Simulation summary

Crystal, Symmetry, Theory, Unit-cell parameter a [angstrom], b-axis length [angstrom], Unit-cell parameter c [angstrom]
LaTl2BiSe4, P2/m, r²SCAN, 7.520, 4.349, 8.065